Formula, Symmetry, Case, Functional, Calculated band gap [eV]
Cd₂Cu₄Ge₂SeSTe₆, Cm, -1.5% biaxial strain in the (001) plane, HSE06 hybrid DFT, 0.81